{"formula": "Ga2Ir2La", "sg": "I4/mmm", "xc": "HSE12s", "density of states within about 0.4 eV of the Fermi level [states/eV per atom]": 0.390}